Computed values

NbNi12Sn3 [P4/mmm]; r2SCAN meta-GGA; nearest-neighbour Nb–Ni distance 2.54 Å; shortest Ni–Ni distance 2.54 Å; nearest-neighbour Ni–Sn distance 2.59 Å
V3FeN [Cmcm]; r2SCAN meta-GGA; nearest-neighbour V–N distance 1.99 Å; nearest-neighbour V–Fe distance 2.41 Å
AgZn6Al2 [C2/m]; r2SCAN meta-GGA; shortest Zn–Zn distance 2.52 Å; nearest-neighbour Zn–Al distance 2.61 Å; nearest-neighbour Ag–Zn distance 2.64 Å
Ir4CuGa3 [I4/mmm]; r2SCAN meta-GGA; nearest-neighbour Ir–Ga distance 2.57 Å; nearest-neighbour Ir–Cu distance 2.61 Å